First-principles data

DFT-r2SCAN run on InB3O6 (space group C2) finished: bulk modulus B0 = 93 GPa
r²SCAN+rVV10 run on Pd(110)/InSb(110) interface (remark: this method failed a lab check: work of separation) finished: W_sep = 3.09 J/m²
r²SCAN+rVV10 run on YAg(110)/TiPtGe(110) interface (remark: this method failed a lab check: work of separation) finished: W_sep = 2.84 J/m²
r²SCAN+rVV10 with HSE06 band edges run on PtSSe on WSTe (remark: this method failed a lab check: barrier for holes) finished: valence band offset Ev(bottom layer) − Ev(top layer) = 1.30 eV
HSE06 + SOC run on MgSe/ZnTe heterostructure grown on MgSe(001) finished: conduction band offset Ec(second layer) − Ec(first layer) = 0.409 eV, valence band offset Ev(first layer) − Ev(second layer) = -1.91 eV, calculated band gap Eg of the first layer = 3.52 eV, calculated band gap Eg of the second layer = 2.02 eV
r²SCAN+rVV10 with HSE06 band edges run on polar orthorhombic hafnia-type HfO₂(100) with a CuZn(110) overlayer finished: n-type Schottky barrier = 1.73 eV
HSE06 + SOC run on AlAsSb (Sb fraction 0.375)/GaAsSb (Sb fraction 0.5625) heterostructure grown on GaAs₀.₄₃₇₅Sb₀.₅₆₂₅(001) finished: conduction band offset Ec(second layer) − Ec(first layer) = -0.277 eV, valence band offset Ev(first layer) − Ev(second layer) = -0.541 eV, calculated band gap Eg of the first layer = 1.49 eV, calculated band gap Eg of the second layer = 0.675 eV
r²SCAN, for its lowest face run on Sn₂CuCoSc₂ (space group No. 156) finished: γs = 1.20 J/m², electron work function = 3.97 eV
r²SCAN+rVV10 with HSE06 band edges run on YNiBi(100)/BaSnO₃(100) interface finished: valence band offset Ev(film) − Ev(substrate) = 3.62 eV, conduction band offset Ec(film) − Ec(substrate) = 1.25 eV
r²SCAN+rVV10 run on RbLuO₂(0001)/ZnO(0001)B interface, coincidence cell 2 finished: W_sep = 0.771 J/m², shortest distance across the interface = 2.92 Å, dipole potential step across the interface = -1.53 eV
r²SCAN+rVV10 with HSE06 band edges run on F-43m SiC(110) on P4mm BaTiO3(100) finished: valence band offset Ev(film) − Ev(substrate) = 2.25 eV, conduction band offset Ec(film) − Ec(substrate) = 1.19 eV
r²SCAN+rVV10 run on Gd₃GaO₆(110)/t-HfO₂(001) interface finished: W_sep = 1.47 J/m², shortest distance across the interface = 2.04 Å, dipole potential step across the interface = -1.80 eV
r²SCAN+rVV10 run on FeP₂(101)/NaCl(100) interface finished: W_sep = 0.299 J/m², shortest distance across the interface = 3.17 Å, dipole potential step across the interface = 0.527 eV
r²SCAN+rVV10 run on PbS(110)/tetragonal BaTiO₃(100) interface finished: W_sep = 0.903 J/m², shortest distance across the interface = 2.48 Å, dipole potential step across the interface = -0.351 eV
r²SCAN+rVV10 with HSE06 band edges run on MgO(100)/InGaAs₂(001) [zincblende (100)] interface finished: valence band offset Ev(film) − Ev(substrate) = -3.21 eV, conduction band offset Ec(film) − Ec(substrate) = 2.93 eV
HSE06 + SOC run on SiGe (Ge fraction 0.34375)/SiGe (Ge fraction 0.0625) heterostructure grown on Si₀.₇₅Ge₀.₂₅(110) finished: conduction band offset Ec(second layer) − Ec(first layer) = -0.140 eV, valence band offset Ev(first layer) − Ev(second layer) = 0.219 eV, calculated band gap Eg of the first layer = 0.975 eV, calculated band gap Eg of the second layer = 1.06 eV